Compound	Space group	Case	Functional	net Bader charge on O in the ground state [e]	Bader charge difference Δq of O (defective minus pristine crystal) [e]
monoclinic HfO$_2$	P2$_1$/c, no. 14	tantalum atom occupying a hafnium lattice site next to a tin atom occupying a hafnium lattice site, charge -1, atom: O with 1 Ta at 1.90 Å, 1 Hf at 2.14 Å and 1 Sn at 2.32 Å, 1.9 Å from the defect	r²SCAN	-1.23	0.06
α-Al$_2$O$_3$	R$\bar{3}$c, no. 167	germanium atom occupying an aluminum lattice site next to a germanium atom occupying an aluminum lattice site, charge 0, atom: O with 2 Al at 1.83 to 1.87 Å and 1 Ge at 1.91 Å, 1.9 Å from the defect	r²SCAN	-1.52	0.16